[LAK on r2SCAN geometries] F-43m BP with [O_P] = 1.3×10²¹ cm⁻³ (3.12% of P sites), neutral dopant in a 3m configuration, repeated periodically, cell clamped at the dopant-free r2SCAN lattice, SO coupling ignored (remark: not checked against measurements): share of the conduction band edge on O = 1.8 %, spin splitting of the conduction band edge (minority minus majority) = -0.107 eV